Calculated properties

Cs2 Ge1 Se4 Zn1 (P4/nbm) by SevenNet-0 (machine-learned potential) => elastic tensor component C$_{44}$ 4.39 GPa, Voigt-Reuss-Hill Poisson ratio ν$_{VRH}$ 0.330, longitudinal wave speed c$_{L}$ in a polycrystal 2.511 km/s, aggregate shear-wave velocity V$_{S}$ 1.266 km/s, Debye temperature from elastic constants 132.1 K
K$_{2}$FeO$_{4}$ (potassium ferrate(VI)) (Cmcm) by PBEsol => maximum spin magnetic moment on a single atom 1.252 μ_B
Al1 Co3 W2 (P4/mmm) by HSE06 => calculated band gap 0.0 eV
PbSnSe2 (P21/m) by r2SCAN => calculated band gap 0.8 eV
Ba4 Co1 Pd1 Sr6 (Pmmm) by MACE-MPA-0 (machine-learned potential) => lowest zone-center optical phonon frequency (negative if imaginary) 16.88 1/cm
Mo1 Pt2 Se5 Te1 (Cm) by rev-vdW-DF2 => mean atomic volume 23 Å³/atom
RuCuZn2 (Fm-3m) by r2SCAN => mean atomic volume 13 Å³/atom
Au1 Ta5 (C2/m) by r2SCAN => average distance from the Au site to its 14 nearest neighbors 3.053 Å